Within r2SCAN meta-GGA, AmS₂ (space group P2₁/c) is found to have a Drude plasma energy ħΩ_p of 1.12 eV, an RMS Fermi velocity of 1.09 ×10⁵ m/s, an electrical resistivity times electron MFP of 48.2 ×10⁻¹⁶ Ω m², a lowest plasma frequency ωp of 0.92 eV, a maximum plasma energy ħω_p of 1.22 eV and a best-axis ρλ of 42.5 ×10⁻¹⁶ Ω m².

Within r2SCAN meta-GGA, FeIr₂ (space group Cmcm) is found to have a Drude plasma energy ħΩ_p of 4.35 eV, an RMS Fermi velocity of 3.38 ×10⁵ m/s, an electrical resistivity times electron MFP of 10.0 ×10⁻¹⁶ Ω m², a lowest plasma frequency ωp of 2.86 eV, a maximum plasma energy ħω_p of 6.23 eV and a best-axis ρλ of 5.66 ×10⁻¹⁶ Ω m².

Within r2SCAN meta-GGA, CaLa3Pd8 (space group R3m) is found to have a Drude plasma energy ħΩ_p of 2.97 eV, an RMS Fermi velocity of 3.82 ×10⁵ m/s, an electrical resistivity times electron MFP of 22.3 ×10⁻¹⁶ Ω m², a lowest plasma frequency ωp of 2.96 eV, a maximum plasma energy ħω_p of 3.01 eV and a best-axis ρλ of 21.4 ×10⁻¹⁶ Ω m².

Ca₁₃Ir₂ (space group P-1) was studied in r2SCAN meta-GGA, where its Drude plasma energy ħΩ_p equals 2.26 eV, its RMS Fermi velocity equals 3.11 ×10⁵ m/s, its electrical resistivity times electron MFP equals 32.7 ×10⁻¹⁶ Ω m², its lowest plasma frequency ωp equals 2.10 eV, its maximum plasma energy ħω_p equals 2.38 eV and its best-axis ρλ equals 30.5 ×10⁻¹⁶ Ω m².